Calculated properties

| crystal | system | functional | ionization potential (IP) [eV] |
|---|---|---|---|
| BiSbSeTe2 | 2D sheet | PBEsol | 5.1 |